Task: estimate the r²SCAN result for the V_Ga-S_N associate in gallium(III) nitride (charge -2, Cs symmetry, local vibrational mode: the highest of 4, mainly a stretch of Ga-S, in a phonon gap).
Answer: proportion of the vibrational mode's kinetic energy localised on the sulfur of the defect 0.48, fraction of the mode's kinetic energy on a nearby N atom (larger contribution of 2 such atoms) 0.13, kinetic energy distribution (KED) fraction for one gallium atom 2.24 Å from the defect's sulfur 0.09, squared amplitude of the normalized mass-weighted eigenvector on a nearby N atom (smaller value of 2 such atoms) 0.05, kinetic energy fraction of the mode localized on a Ga atom near the defect 0.03 and kinetic energy distribution (KED) fraction for one gallium atom 2.26 Å from the defect's sulfur 0.02

Task: estimate the r²SCAN result for Ga2O3 (R-3c) (corundum-type structure, in shear on (0001) along [2-1-10], other stresses relaxed).
Answer: strain perpendicular to the slip plane at a shear strain of 15.1% 1.4 %, strain perpendicular to the slip plane at a shear strain of 15.8% 1.5 %, strain perpendicular to the slip plane at a shear strain of 16.2% 1.6 %, strain perpendicular to the slip plane at a shear strain of 16.6% 1.8 % and strain perpendicular to the slip plane at a shear strain of 17.5% 2.8 %

Task: estimate the r²SCAN result for interstitial oxygen near the interface between GeO₂ and Ge(001) (1.2 Å into the Ge from interface 1, bonded to 2 Ge at charge 0, bonded to 2 Ge at charge -2) (remark: one site in one model; one charge is only metastable; its rebonding leaves an atom further out short of a bond; not converged with the cell's size; its depth differs with its charge; the same calculation in HSE06 missed its lab check).
Answer: 0/-1 trap level above the germanium valence band edge 1.18 eV, 0/-2 trap level above the germanium valence band edge 0.72 eV and -1/-2 trap level above the germanium valence band edge 0.27 eV

Q: What does RPBE//rev-vdW-DF2 give for the decomposition of CH₃CH(CH₂)NC(CH₂)NCH(CH₃)CH₃* into CH₃CH(CH₃)NC(CH₂)NCH(CH₂)CH₂* and H* over Ni/Si-terminated NiSi(010) (lattice constants ordered b < a < c) (remark: not checked against measurements; the surface itself rearranges; may include a sideways shift of the top layer, which this method favours)?
A: The reaction energy with each species adsorbed separately is 0.88 eV.